{"formula": "ordered NbAs0.5P0.5", "sg": "Cm, No. 8", "case": "ε = +2% along [100], all other strain components zero", "xc": "DFT-PBE", "energy relative to the unstrained cell [meV/atom]": 4.876, "uniaxial stress, positive in tension [GPa]": 4.807}